Calculated properties

Task: estimate the DFT (LDA) result for RbKF₂ (space group Fm3̄m) (remark: without LO-TO splitting).
Answer: top zone-centre optical mode 223 cm^-1

Q: What does PET-OMAD-S (machine-learned potential) give for PdCu₄Sb (space group F4̄3m) (shear strain of +3.38% between the [001] and [110] directions) (remark: without LO-TO splitting)?
A: The top zone-centre optical mode is 332 cm^-1.